Simulation summary

Task: estimate the PBEsol, with faces that a learned potential relaxed and DFT didn't result for Ti4MoB2HSe (I4/mcm) (face: (0 0 1)).
Answer: energy of formation of a 5 nm nanocrystal based on surface slabs optimised with an ML potential instead of DFT -0.655 eV atom⁻¹

Q: What does r2SCAN+rVV10, with faces that a learned potential relaxed and DFT didn't give for KLaHf2Au4Ga4 (P-6m2)?
A: The energy of formation of a 5 nm nanocrystal based on surface slabs optimised with an ML potential instead of DFT is -0.402 eV atom⁻¹.

Q: What does r2SCAN, with faces that a learned potential relaxed and DFT didn't give for ZrCu5 (F-43m) (face: (1 0 0))?
A: The energy of formation of a 5 nm nanocrystal based on surface slabs optimised with an ML potential instead of DFT is 0.070 eV atom⁻¹.

Task: estimate the r2SCAN, with faces that a learned potential relaxed and DFT didn't result for SnV16S24 (P-1).
Answer: energy of formation of a 5 nm nanocrystal based on surface slabs optimised with an ML potential instead of DFT -1.106 eV atom⁻¹